Simulation summary

- GaP, native P interstitial, charge state +1, Cs symmetry: PBEsol at r²SCAN's lattice (remark: further local modes may be missing) average distance between the defect P atom and 2 neighboring P atoms (64-site supercell, single k-point) 2.206 Å